HSE06 hybrid DFT predicts that the Ir_Cd defect in cadmoselite (CdSe) has a full width at half maximum of the emission band at 300 K for electron capture at charge +1 of 0.31 eV.

DD-RSH-CAM predicts that the Ga_Si defect in zircon-type ZrSiO4 (remark: this method missed its lab check on levels) has a full width at half maximum of the emission band at 300 K for electron capture at charge 0 of 0.77 eV.

HSE06 hybrid DFT predicts that the Ce_Y defect in YAl3N4 in No. 8 (an ordered alloy) (remark: not checked against measurements) has a FWHM at 300 K of the luminescence from hole capture by a centre of charge 0 of 0.55 eV.

HSE06 hybrid DFT predicts that the Er_Sc defect in ordered Sc0.125Al0.875N in No. 8 (an ordered alloy) has a full width at half maximum of the emission band at 300 K for electron capture at charge +1 of 0.59 eV.

DD-RSH-CAM gives the Rh_Zn defect in ordered Mg0.25Zn0.75Se in No. 215 (an ordered alloy) a FWHM at 300 K of the luminescence from hole capture by a centre of charge -1 of 0.34 eV.

DD-RSH-CAM gives Au on Ge's site in α-quartz GeO2 in P3121 a full width at half maximum of the emission band at 300 K for electron capture at charge 0 of 0.68 eV.

DD-RSH-CAM gives the Mn_i defect in ordered In0.125Al0.875N in No. 8 (an ordered alloy) (remark: a lower state may be missing; this method missed its lab check on levels) a full width at half maximum of the emission band at 300 K for electron capture at charge +3 of 0.67 eV.

HSE06 hybrid DFT gives the Nb_In defect in ordered In0.5Al0.5P in No. 115 a full width at half maximum of the emission band at 300 K for electron capture at charge +1 of 0.23 eV.

DD-RSH-CAM predicts that the C_Zn defect in ordered Mg0.125Zn0.875Se in No. 216 (an ordered alloy, on the 24g site with 4 Se neighbours at a mean 2.46 Å) has a FWHM at 300 K of the luminescence from hole capture by a centre of charge 0 of 0.48 eV.

HSE06 hybrid DFT gives the As_O defect in inverse spinel Zn2SnO4 in No. 91 (on the 8d site with 3 Zn + 1 Sn neighbours at a mean 2.04 Å) (remark: a lower state may be missing; not checked against measurements) a FWHM at 300 K of the luminescence from hole capture by a centre of charge -1 of 0.54 eV.